{"compound": "GeSn9", "space_group": "R3m", "method": "GFN1-xTB (tight binding)", "remark": "without LO-TO splitting", "highest zone-center phonon [cm⁻¹]": 226}
{"compound": "Mg₈S₇Se", "space_group": "P3m1, #156", "system": "+0.5% [0001] uniaxial strain", "method": "DFT-PBEsol", "volume [Å³ per atom]": 23.0}
{"compound": "Sn₂ZrTiO₆", "space_group": "P4/mmm, #123", "method": "DFT (r2SCAN)", "theoretical band gap [eV]": 1.40}
{"compound": "TaNbAsP", "space_group": "Imm2, #44", "system": "+2% [100] uniaxial strain", "method": "DFT-PBE", "energy relative to the unstrained cell [meV/atom]": 4.499, "uniaxial stress, positive in tension [GPa]": 4.403}
{"compound": "La₂FeAlO₆", "space_group": "R3̄, #148", "method": "rSCAN", "remark": "doubtful: the run may have ended in a false, metastable or unconverged electronic or spin state", "density of states within about 0.2 eV of the Fermi level [states/eV per atom]": 0.769, "spin polarisation near the Fermi level [%]": -44.16, "largest spin moment on one atom [μB]": 2.267}
{"compound": "Hf₂Ta₃WC₆", "space_group": "Cm, #8", "system": "biaxially strained by +2% in the (001) plane", "method": "SevenNet-0 (machine-learned potential)", "energy relative to the unstrained cell [meV/atom]": 10.82, "mean in-plane stress, positive in tension [GPa]": 7.506}
{"compound": "InSbTe₃", "system": "nanosheet", "method": "DFT-PBEsol", "remark": "doubtful", "electron affinity [eV]": 4.58}
{"compound": "CuAl₅", "space_group": "P3̄m1, #164", "system": "-4.5% [0001] uniaxial strain", "method": "DFT-PBEsol", "uniaxial stress, positive in tension [GPa]": -1.700}
{"compound": "Ag2S", "space_group": "Cmcm", "system": "started as P21/c", "measured": "Ag2S (low-temperature monoclinic, P21/c): band gap 1.0 eV (298 K)", "method": "TPSS", "theoretical band gap [eV]": 1.27}
{"compound": "Pb3CdSn2Te6", "space_group": "Cmmm", "method": "SevenNet-0 (machine-learned potential)", "shear modulus (Hill average) [GPa]": 18.11, "Young's modulus (Hill average) [GPa]": 46.70, "Poisson's ratio (Hill average)": 0.289, "longitudinal speed of sound in a polycrystal [km/s]": 2.921, "transverse speed of sound in a polycrystal [km/s]": 1.591, "elastic Debye temperature [K]": 163.7}
{"compound": "AgH₄GaO₄", "space_group": "P2/m, #10", "method": "PBE+D3(BJ)", "hole mass (harmonic mean over directions) [m_e]": 2.507}
{"compound": "2H-Ge", "system": "biaxially strained by +3.6% in the (101̄0) plane", "method": "hybrid DFT (HSE06)", "theoretical smallest direct gap [eV]": 0.308}
{"compound": "NiSi", "space_group": "Pmmn, #59", "system": "-2.4% [010] uniaxial strain", "method": "MACE-MPA-0 (machine-learned potential)", "remark": "doubtful: it relaxed to a cell whose proportions differ from the given one's by over 8%", "energy relative to the unstrained cell [meV/atom]": 1.993, "uniaxial stress, positive in tension [GPa]": -2.268}
{"compound": "Al₂SeS", "space_group": "Pmn2₁, #31", "system": "-0.5% [001] uniaxial strain", "method": "DFT-PBE", "lattice constant a [Å]": 3.748, "lattice constant b [Å]": 5.836, "lattice constant c [Å]": 9.319, "density [g/cm³]": 2.688, "mean distance to the nearest neighbour [Å]": 2.354, "shortest distance from Se to its first shell of neighbours [Å]": 2.435}
{"compound": "Fe₃CoPdNi₇", "space_group": "Pmm2, #25", "system": "biaxially strained by +1.5% in the (001) plane", "method": "DFT-PBEsol", "density of states within about 0.4 eV of the Fermi level [states/eV per atom]": 0.842, "spin polarisation near the Fermi level [%]": -56.71, "largest spin moment on one atom [μB]": 2.937, "energy relative to the unstrained cell [meV/atom]": 3.864, "mean in-plane stress, positive in tension [GPa]": 3.717}
{"compound": "Ta", "space_group": "Im3̄m, #229", "system": "+1.5% biaxial strain parallel to (001), zero out-of-plane strain", "method": "PET-OMAD-S (machine-learned potential)", "energy relative to the unstrained cell [meV/atom]": 8.855, "mean in-plane stress, positive in tension [GPa]": 5.195}